DFT results

Ti4O (titanium oxide) (Pm-3m, #221), on the lattice of Zr4O by HSE06 hybrid DFT -> electronic density of states near the Fermi level (within about 0.2 eV) 0.587 states/eV per atom
intermetallic PdAu (Pmma, #51) by DFT-LDA -> electronic density of states near the Fermi level (within about 0.2 eV) 0.722 states/eV per atom, average band velocity magnitude at EF 3.997 10⁵ m/s
intermetallic Ir2NiPt2 (R-3m, #166) by DFT-LDA -> electronic density of states near the Fermi level (within about 0.2 eV) 1.419 states/eV per atom, spin polarization P close to the Fermi level -17.91 %, largest local magnetic moment (spin contribution) 0.395 μ_B
As2 B4 In1 P3 (R3m, #160), at 6 GPa by DFT (PBEsol) -> electronic density of states near the Fermi level (within about 0.2 eV) 0.166 states/eV per atom
Pb2ZrTaO6 (lead zirconium tantalum oxide) (R3m, #160) by rSCAN -> electronic density of states near the Fermi level (within about 0.2 eV) 0.433 states/eV per atom
nickel trifluoride (NiF3) (Pm-3m, #221) by r2SCAN meta-GGA -> electronic density of states near the Fermi level (within about 0.2 eV) 0.143 states/eV per atom, spin polarization P close to the Fermi level 83.39 %, largest local magnetic moment (spin contribution) 1.051 μ_B, average band velocity magnitude at EF 5.271 10⁵ m/s
intermetallic TaVMoRu (P4mm, #99) by optB88-vdW -> electronic density of states near the Fermi level (within about 0.2 eV) 0.489 states/eV per atom, average band velocity magnitude at EF 3.491 10⁵ m/s
BaRuCoAs2 (I-4m2) by HSE12+SOC -> electronic density of states near the Fermi level (within about 0.2 eV) 0.272 states/eV per atom
InAlSe2Te (Cm), -0.8% biaxial strain in the (001) plane by rVV10 -> electronic density of states near the Fermi level (within about 0.2 eV) 0.120 states/eV per atom, total energy per atom referenced to zero strain 1.093 meV/atom, average of the two in-plane principal stresses (tension taken as positive) -0.787 GPa
Rb2NaCaF6 (rubidium sodium calcium fluoride) (Fm-3m, #225), at 6 GPa by HISS (remark: doubtful: a missing or small moment may come from starting with too little spin, or none) -> electronic density of states near the Fermi level (within about 0.2 eV) 1.281 states/eV per atom
Sr2YS3 (strontium yttrium sulfide) (P-3m1, #164) by HSE06 hybrid DFT -> electronic density of states near the Fermi level (within about 0.2 eV) 0.223 states/eV per atom
rhodium monoarsenide (RhAs) (P6_3/mmc, #194), on the lattice of RhSb by DFT-LDA -> electronic density of states near the Fermi level (within about 0.2 eV) 0.718 states/eV per atom, average band velocity magnitude at EF 5.344 10⁵ m/s